Calculated properties

Q: What does PET-OMat-S (machine-learned potential) give for a (110) slab of tetragonal La$_{4}$YCu$_{5}$ intermetallic in P4/mmm, no. 123 (d$_{slab}$ = 5.0 Å)?
A: The surface energy is 0.64 J/m2.

Q: What does PET-OMAD-S (machine-learned potential) give for a (10$\bar{1}$1) slab of hexagonal WRh$_{3}$ intermetallic in P6$_{3}$/mmc, no. 194 (d$_{slab}$ = 9.6 Å)?
A: The surface energy is 2.93 J/m2.

Q: What does DFT (r2SCAN) give for the (100) surface of RhGaO4 in I41md (9.5 Å film)?
A: The surface energy is 1.25 J/m2.

Task: estimate the r2SCAN+D4 result for a (100) slab of tetragonal Au$_{5}$Ag$_{4}$ intermetallic in I4/mmm, no. 139 (d$_{slab}$ = 17.3 Å).
Answer: surface energy 1.39 J/m2